DFT results

r²SCAN+rVV10 gives a surface Ti atom (bonded to 5 N, and to I of the adsorbate; 0.1 Å below the adsorbate-free surface's top heavy atom) beside intact adsorbed EtI on clean TiN(100) surface (coverage 0.86 per nm²) a shortest Ti–N bond length of 2.04 Å, a maximum Ti–N bond length of 2.13 Å and a d(Ti–I_ads) of 3.07 Å.
HSE gives wurtzite-type GaN with boron substituted on 25% of the cation sites (stress-free, one quasi-random Ga36B12N48 cell) (remark: not checked against measurements) a c-axis longitudinal speed of sound under open-circuit conditions of 8.54 km s⁻¹.
transition-state theory on ωB97M-V//PBE0-D3(BJ) gives the gas-phase reaction SbBr3 + HF → SbFBr2 + HBr (remark: not checked against measurements; the barrier from the reactants' complex may be much higher) a log10 of the rate per molecule in s⁻¹ at a co-reactant partial pressure of 100 Pa and 200 °C of -3.6, a log10 of the rate per molecule in s⁻¹ at a co-reactant partial pressure of 100 Pa and 300 °C of -2.4 and a log10 of the rate per molecule in s⁻¹ at a co-reactant partial pressure of 100 Pa and 400 °C of -1.6.
HSE predicts that extra O atom at an interstitial site near the amorphous HfO2/amorphous InGaZn4O7 interface (1.2 Å into the amorphous HfO2 from interface 1, bonded to 2 O at charge +2, bonded to 2 Hf + 1 Zn at charge -2) (remark: one site in one model; the defect moves or rebonds away from this site) has a net spin magnetic moment in charge state 0 of 0.00 Bohr magnetons, a nearest-neighbor distance of the O atom, to Zn, charge state 0 of 1.971 Å and an intrinsic atomic orbital (IAO) partial charge of O in charge state 0 of -0.90 e.
r²SCAN+rVV10 predicts that wurtzite-type AlN with dysprosium substituted on 8.33% of the cation sites (stress-free, one quasi-random Al44Dy4N48 cell, single domain) has a clamped-ion piezoelectric constant e33 of -0.47 C/m2, an e33 (internal-strain contribution) of 2.13 C/m2 and a frozen-ion elastic constant C33 of 439 GPa.
HSE predicts that an O vacancy holding one H (charge 0; as H on metal; the missing O was bonded to 1 Ga and 3 Zn; nearest metals Ga at 1.6 Å, Zn at 1.8 Å, Zn at 2.2 Å, Zn at 3.7 Å and Zn at 3.8 Å) in low-density a-InGaZnO4 model with ρ = 4.75 g·cm⁻³ (remark: not checked against measurements; a learned potential made the glass) has an energy above the average of the two neighbouring charge states (positive values indicate a form that is never stable) of 0.73 eV.
PBE0-D3(BJ)//ωB97X-D3(BJ) gives the gas-phase ion-pair formation e⁻ + In(allyl)2 → In(allyl)⁺ + allyl⁻ + e⁻ (remark: not checked against measurements) a thermochemical threshold E_th(0 K) of 6.73 eV.
ωB97M-V//ωB97X-D3(BJ) gives anion dissociation (Si(CF3)Cl2⁻ → Si(CF3)Cl⁻ + Cl, gas phase) (remark: not checked against measurements) a ΔE_diss(0 K) of 4.62 eV.
optB88-vdW//rev-vdW-DF2 gives an adlayer of atomic Cl on Mo(321) (1.11 nm² cell) a ΔE_f per adsorbate at 0.9 nm^-2 vs. Cl2(g), mean of -3.31 eV, a ΔE_f per adsorbate at 3.6 nm^-2 vs. Cl2(g), mean of -3.24 eV, a ΔE_f per adsorbate at 5.4 nm^-2 vs. Cl2(g), mean of -3.12 eV, a ΔE_f per adsorbate at 7.2 nm^-2 vs. Cl2(g), mean of -2.98 eV, a ΔE_f per adsorbate at 9.0 nm^-2 vs. Cl2(g), mean of -2.80 eV and a ΔE_f per adsorbate at 10.8 nm^-2 vs. Cl2(g), mean of -2.65 eV.
r²SCAN+rVV10 predicts that the reaction OH* + BuSH → SBu* + H2O (BuSH = butanethiol) on fully OH-covered 4H-SiC(0001) with one OH on each top Si site (0.98 nm² cell) (remark: on the hexagonally stacked one of this polytype's two terraces) has a Si-S distance of the bond formed in the reaction, in the product geometry of 2.18 Å.
r²SCAN ΔSCF on r²SCAN+rVV10 geometries gives a surface Ru atom (bonded to 9 Ru, and to Al of the adsorbate; level with the adsorbate-free surface's top heavy atom) beside intact adsorbed AlEt3 on adsorbate-free Ru(0001) (coverage 0.99 per nm²) (remark: its lab check passed, but had no case like this; partly dissociated, with a bond stretched by over 18%) a BE(Ru 3d5/2) relative to the Fermi edge with single-line experimental calibration of 279.53 eV, a binding energy offset of the ruthenium 3d5/2 photoemission peak from the substrate's own peak of -0.46 eV, a Ru 3d5/2 XPS shift due to initial-state effects, measured from the substrate's own peak of -0.42 eV and a core-hole screening contribution to the Ru 3d5/2 BE shift relative to the substrate signal of -0.04 eV.
r²SCAN ΔSCF on r²SCAN+rVV10 geometries predicts that a surface O atom (bonded to 2 H and Hf; donating an H bond to O; 0.4 Å above the adsorbate-free surface's top heavy atom) beside intact adsorbed hexafluoroacetylacetone (enol) on hydroxylated m-HfO2(-111) slab with 2.3 singly coordinated and 2.3 bridge-bonded OH groups per nm² of surface (coverage 0.76 per nm²) (remark: its lab check passed, but had no case like this; at best metastable, as a reacted form is lower; a bond of the surface opens) has an E_B(O 1s) (adsorbate-free surface E_vac = 0, calibrated to one experimental line) of 538.55 eV, a binding energy offset of the oxygen 1s photoemission peak from the substrate's own peak of 3.35 eV, an O 1s XPS shift due to initial-state effects, measured from the substrate's own peak of 1.41 eV and a core-hole screening contribution to the O 1s BE shift relative to the substrate signal of 1.94 eV.
rev-vdW-DF2 predicts that Cu(hfac)(cod) adsorbed on Al-terminated θ-CuAl2(001) (cod: 1,5-cyclooctadiene, hfac: hexafluoroacetylacetonate) (remark: a bond is so stretched that an adsorbate may be little more than its pieces; some starts fell apart, so it may be short-lived) has a maximum C–F bond distance in the adsorbate of 1.37 Å.
ωB97M-V//ωB97X-D3(BJ) predicts that gaseous iPr (name: isopropyl radical) (remark: more diffuse functions might bind the anion more; the ion is at best metastable) has an AEA of -0.29 eV.
rev-vdW-DF2 gives N2 adsorbed on Si-terminated MnP-type RhSi(011) (axes b < a < c) a d_N–N of the adsorbed species of 1.10 Å.
r²SCAN+rVV10 predicts that the reaction Sn* + CH3COOH(g) → Sn(CH3COO)* + H* (on O) at a top Sn atom (originally bonded to 5 O) on bare rutile SnO2(110) (1.29 nm² cell) (remark: not checked against measurements; sensitive to the slab's thickness) has an energy change on ligand uptake of -3.18 eV.